DFT results

MgAl2O4 spinel (Fd-3m), Au on Mg's site by HSE06 -> distance from the Au atom to its nearest neighbour, O (charge -1) 2.14 Å, displacement of the Au atom from the lattice site (charge -1) 0.02 Å
α-quartz GeO2, gold substituting for germanium by DD-RSH-CAM -> distance from the Au atom to its nearest neighbour, O (charge +4) 1.95 Å, displacement of the Au atom from the lattice site (charge +4) 1.70 Å, distance from the Au atom to its nearest neighbour, O (charge +3) 1.89 Å, displacement of the Au atom from the lattice site (charge +3) 1.37 Å, distance from the Au atom to its nearest neighbour, O (charge +2) 1.93 Å, displacement of the Au atom from the lattice site (charge +2) 1.01 Å